DFT results

According to HSE, NiTl2Br6 (No. 225) has a calculated E_g of 0.00 eV.

At the HSE level, Pd3Pb2Se2 (R-3m) shows a calculated E_g of 0.00 eV.

At the HSE level, K2PO2N (Cmcm) shows a calculated E_g of 4.54 eV.

According to HSE, La4IrNSe2 (P2/m) has a calculated E_g of 0.00 eV.